Within DFT (r2SCAN), HfNb2Cr8Al in R3m, rhombohedral is found to have an orbital-resolved DOS at E_F for Hf 5d (eV⁻¹ per Hf atom) of 0.29, an orbital-resolved DOS at E_F for Nb 4d (eV⁻¹ per Nb atom) of 0.41, an orbital-resolved DOS at E_F for Cr 3d (eV⁻¹ per Cr atom) of 0.67 and an orbital-resolved DOS at E_F for Al 3p (eV⁻¹ per Al atom) of 0.078.
Within DFT (r2SCAN), Y2ScZn3 in P4/mmm, tetragonal is found to have an orbital-resolved DOS at E_F for Y 4d (eV⁻¹ per Y atom) of 1.41, an orbital-resolved DOS at E_F for Sc 3d (eV⁻¹ per Sc atom) of 1.35 and an orbital-resolved DOS at E_F for Zn 3d (eV⁻¹ per Zn atom) of 0.022.
Within r2SCAN+U, V6O13 in C2/m, monoclinic is found to have an orbital-resolved DOS at E_F for V 3d (eV⁻¹ per V atom) of 0.24 and an orbital-resolved DOS at E_F for O 2p (eV⁻¹ per O atom) of 0.035.
TbCd3 in Cmcm, orthorhombic was studied in DFT (r2SCAN), where its orbital-resolved DOS at E_F for Tb 5d (eV⁻¹ per Tb atom) equals 1.08 and its orbital-resolved DOS at E_F for Cd 4d (eV⁻¹ per Cd atom) equals 0.010.
Within DFT (r2SCAN), Ca3PdAg8 in R3m, rhombohedral is found to have an orbital-resolved DOS at E_F for Ca 3d (eV⁻¹ per Ca atom) of 0.39, an orbital-resolved DOS at E_F for Pd 4d (eV⁻¹ per Pd atom) of 0.15 and an orbital-resolved DOS at E_F for Ag 4d (eV⁻¹ per Ag atom) of 0.054.
Within DFT (r2SCAN), Y2RuSi2 in P4/mbm, tetragonal is found to have an orbital-resolved DOS at E_F for Y 4d (eV⁻¹ per Y atom) of 0.50, an orbital-resolved DOS at E_F for Ru 4d (eV⁻¹ per Ru atom) of 0.76 and an orbital-resolved DOS at E_F for Si 3p (eV⁻¹ per Si atom) of 0.14.
Within DFT (r2SCAN), ScAlSn in Cmcm, orthorhombic is found to have an orbital-resolved DOS at E_F for Sc 3d (eV⁻¹ per Sc atom) of 0.53, an orbital-resolved DOS at E_F for Al 3p (eV⁻¹ per Al atom) of 0.11, an orbital-resolved DOS at E_F for Sn 5s (eV⁻¹ per Sn atom) of 0.011 and an orbital-resolved DOS at E_F for Sn 5p (eV⁻¹ per Sn atom) of 0.33.
Zr3Ga2 in P4/mbm, tetragonal was studied in DFT (r2SCAN), where its orbital-resolved DOS at E_F for Zr 4d (eV⁻¹ per Zr atom) equals 0.88, its orbital-resolved DOS at E_F for Ga 4s (eV⁻¹ per Ga atom) equals 0.006 and its orbital-resolved DOS at E_F for Ga 4p (eV⁻¹ per Ga atom) equals 0.20.
LaNi2Al2 in Fddd was studied in DFT (r2SCAN), where its orbital-resolved DOS at E_F for La 5d (eV⁻¹ per La atom) equals 0.88, its orbital-resolved DOS at E_F for La 4f (eV⁻¹ per La atom) equals 0.075, its orbital-resolved DOS at E_F for Ni 3d (eV⁻¹ per Ni atom) equals 0.51 and its orbital-resolved DOS at E_F for Al 3p (eV⁻¹ per Al atom) equals 0.44.
La2Co2Br in P-6m2, hexagonal was studied in DFT (r2SCAN), where its orbital-resolved DOS at E_F for La 5d (eV⁻¹ per La atom) equals 0.68, its orbital-resolved DOS at E_F for La 4f (eV⁻¹ per La atom) equals 0.060, its orbital-resolved DOS at E_F for Co 3d (eV⁻¹ per Co atom) equals 0.58 and its orbital-resolved DOS at E_F for Br 4p (eV⁻¹ per Br atom) equals 0.022.
Within DFT (r2SCAN), Ni2InSi in P63/mmc, hexagonal is found to have an orbital-resolved DOS at E_F for Ni 3d (eV⁻¹ per Ni atom) of 0.25, an orbital-resolved DOS at E_F for In 5s (eV⁻¹ per In atom) of 0.021, an orbital-resolved DOS at E_F for In 5p (eV⁻¹ per In atom) of 0.14 and an orbital-resolved DOS at E_F for Si 3p (eV⁻¹ per Si atom) of 0.24.
W5Mo4 in C2/m, monoclinic was studied in DFT (r2SCAN), where its orbital-resolved DOS at E_F for W 5d (eV⁻¹ per W atom) equals 0.36 and its orbital-resolved DOS at E_F for Mo 4d (eV⁻¹ per Mo atom) equals 0.43.